monoclinic Pd<sub>2</sub>YLaO<sub>5</sub> (Pm)
functional: r²SCAN
mean nearest-neighbour (NN) distance of lanthanum for a coordination number of 8: 2.529 angstrom
mean nearest-neighbour (NN) distance of yttrium for a coordination number of 8: 2.465 angstrom